DFT results

crystal & symmetry & system & theory & remark & result \\
\hline
TiGeO$_4$ & Cmmm & biaxially strained by -0.5% in the (010) plane & PBEsol & - & lowest optical phonon at the zone centre (negative if imaginary) 132.9 cm⁻¹ \\
Mn2FeSi & Fm-3m & - & SevenNet-l3i5 (machine-learned potential) & not the ground state & lowest optical phonon at the zone centre (negative if imaginary) 176.8 cm⁻¹ \\
TiSiO$_4$ & F$\bar{4}$3m & - & LDA & - & lowest optical phonon at the zone centre (negative if imaginary) 15.47 cm⁻¹ \\
GaAl$_2$AsSb$_2$ & Imm2 & - & LDA & - & lowest optical phonon at the zone centre (negative if imaginary) 65.38 cm⁻¹ \\
Bi$_2$S$_3$ & - & two-dimensional (2D) nanosheet, isotropic in-plane strain of +2.4% & PBEsol & - & lowest optical phonon at the zone centre (negative if imaginary) 38.84 cm⁻¹ \\
LaB$_6$ & Pm$\bar{3}$m & - & PET-OMat-S (machine-learned potential) & - & lowest optical phonon at the zone centre (negative if imaginary) 171.7 cm⁻¹ \\
ilmenite-type ZnSnO3 & R-3 & +3% biaxial strain in the (0001) plane & PET-OMat-S (machine-learned potential) & - & lowest optical phonon at the zone centre (negative if imaginary) 93.27 cm⁻¹ \\
InGa$_2$As$_3$ & I$\bar{4}$m2 & biaxially strained by -0.8% in the (001) plane & CHGNet 0.3.0 (machine-learned potential) & - & lowest optical phonon at the zone centre (negative if imaginary) 33.19 cm⁻¹ \\
K$_4$GeCS$_6$ & P$\bar{6}$2m & - & PBE & - & lowest optical phonon at the zone centre (negative if imaginary) 31.54 cm⁻¹; mean electronic relative permittivity 3.377; long-wavelength refractive index (mean over directions) 1.838 \\
HgCd$_4$Te$_5$ & I$\bar{4}$ & - & PET-OMat-S (machine-learned potential) & - & lowest optical phonon at the zone centre (negative if imaginary) 30.54 cm⁻¹ \\
NiCuAl & F-43m & - & PET-OMat-S (machine-learned potential) & - & lowest optical phonon at the zone centre (negative if imaginary) 200.8 cm⁻¹ \\
WMoO$_6$ & P4cc & biaxially strained by -1% in the (100) plane & PBEsol & - & lowest optical phonon at the zone centre (negative if imaginary) -191.3 cm⁻¹ \\